First-principles data

* orthorhombic EuOsB₄ (#65): r2SCAN maximum local magnetic moment 6.39 Bohr magnetons, saturation magnetization 1.16 T, absolute DOS spin polarization at EF 63 %, E(lowest non-FM order) − E(FM) 13 meV per magnetic atom
* K2TcI6 (Fm-3m): r2SCAN+rVV10 maximum local magnetic moment 2.34 Bohr magnetons, saturation magnetization 0.00 T, E(lowest non-FM order) − E(FM) -19 meV per magnetic atom
* monoclinic Ba₃Co₂FeO₈ (#11): r2SCAN+U maximum local magnetic moment 3.84 Bohr magnetons, saturation magnetization 0.00 T, E(lowest non-FM order) − E(FM) -170 meV per magnetic atom
* monoclinic Na₃FeO₄ (#12): r2SCAN+U (remark: the magnetic order is undecided) maximum local magnetic moment 2.84 Bohr magnetons, saturation magnetization 0.45 T, absolute DOS spin polarization at EF 40 %, E(lowest non-FM order) − E(FM) 0.0 meV per magnetic atom
* cubic RbFePdF₆ (#216): HSE06 maximum local magnetic moment 4.08 Bohr magnetons, saturation magnetization 0.25 T
* MnCo2H3 (Pnma): r2SCAN maximum local magnetic moment 2.90 Bohr magnetons, saturation magnetization 1.78 T, absolute DOS spin polarization at EF 10 %, E(lowest non-FM order) − E(FM) 40.1 meV per magnetic atom
* Fe2IrSi (P4/nmm): r2SCAN maximum local magnetic moment 2.94 Bohr magnetons, saturation magnetization 1.24 T, absolute DOS spin polarization at EF 20 %, E(lowest non-FM order) − E(FM) 57.1 meV per magnetic atom
* tetragonal Fe₄SiO₅(PO₄)F (#119): r2SCAN+U maximum local magnetic moment 3.74 Bohr magnetons, saturation magnetization 0.00 T, E(lowest non-FM order) − E(FM) -48 meV per magnetic atom
* tetragonal Mg₃MnSe₄ (#115): r2SCAN+rVV10 maximum local magnetic moment 4.26 Bohr magnetons, saturation magnetization 0.00 T, E(lowest non-FM order) − E(FM) -75 meV per magnetic atom
* tetragonal Cs₂MgMnF₆ (#123): r2SCAN+U maximum local magnetic moment 4.29 Bohr magnetons, saturation magnetization 0.00 T, E(lowest non-FM order) − E(FM) -7 meV per magnetic atom
* orthorhombic KMn₄AsSe₃ (#63): r2SCAN+rVV10 maximum local magnetic moment 4.02 Bohr magnetons, saturation magnetization 0.00 T, E(lowest non-FM order) − E(FM) -434 meV per magnetic atom
* triclinic CrVMoO₇ (#2): r2SCAN+U maximum local magnetic moment 2.34 Bohr magnetons, saturation magnetization 0.00 T, E(lowest non-FM order) − E(FM) -5 meV per magnetic atom
* monoclinic LiFe₂O₃ (#12): r2SCAN+U maximum local magnetic moment 3.87 Bohr magnetons, saturation magnetization 0.00 T, E(lowest non-FM order) − E(FM) -108 meV per magnetic atom
* monoclinic CuCo(CO₃)₂ (#14): r2SCAN maximum local magnetic moment 2.57 Bohr magnetons, saturation magnetization 0.00 T, E(lowest non-FM order) − E(FM) -4 meV per magnetic atom
* EuTaO4 (C2/c): r2SCAN (remark: the magnetic order is undecided) maximum local magnetic moment 5.95 Bohr magnetons, saturation magnetization 0.92 T, E(lowest non-FM order) − E(FM) 0.0 meV per magnetic atom
* NaSrFeH6 (F-43m): r2SCAN maximum local magnetic moment 0.83 Bohr magnetons, saturation magnetization 0.00 T, E(lowest non-FM order) − E(FM) -1 meV per magnetic atom
* Na2VBr2Cl2 (Cmmm): r2SCAN+U maximum local magnetic moment 2.53 Bohr magnetons, saturation magnetization 0.00 T, E(lowest non-FM order) − E(FM) -3 meV per magnetic atom
* monoclinic Sc₄PtSi (#11): r2SCAN maximum local magnetic moment 0.34 Bohr magnetons, saturation magnetization 0.16 T, absolute DOS spin polarization at EF 19 %, E(lowest non-FM order) − E(FM) 5 meV per magnetic atom
* monoclinic Mg₂NiMn₃O₈ (#12): r2SCAN maximum local magnetic moment 3.28 Bohr magnetons, saturation magnetization 0.72 T, E(lowest non-FM order) − E(FM) -14.4 meV per magnetic atom
* RbCr2SbTe2 (P-6m2): r2SCAN+rVV10 maximum local magnetic moment 3.34 Bohr magnetons, saturation magnetization 0.00 T, absolute DOS spin polarization at EF 0.0 %, E(lowest non-FM order) − E(FM) -60 meV per magnetic atom
* monoclinic MnFe₃VO₈ (#8): r2SCAN maximum local magnetic moment 3.70 Bohr magnetons, saturation magnetization 0.00 T, E(lowest non-FM order) − E(FM) -218 meV per magnetic atom
* tetragonal EuYbAs (#139): r2SCAN maximum local magnetic moment 6.93 Bohr magnetons, saturation magnetization 0.00 T, absolute DOS spin polarization at EF 0.0 %, E(lowest non-FM order) − E(FM) -41 meV per magnetic atom
* monoclinic KCrMoF₇ (#8): r2SCAN+U maximum local magnetic moment 2.30 Bohr magnetons, saturation magnetization 0.00 T, E(lowest non-FM order) − E(FM) -28 meV per magnetic atom
* tetragonal ThMnCoGe₂ (#119): r2SCAN maximum local magnetic moment 3.48 Bohr magnetons, saturation magnetization 0.62 T, absolute DOS spin polarization at EF 6 %, E(lowest non-FM order) − E(FM) 43.1 meV per magnetic atom